DFT results

At the OFR2 level, ordered LaRuIrAs1.5P0.5 (C2) (remark: doubtful: it includes the strain energy of another functional's geometry) shows an E_mix (ref. LaRuIrAs2 and LaRuIrP2, both I-4m2) of -2.146 meV/atom.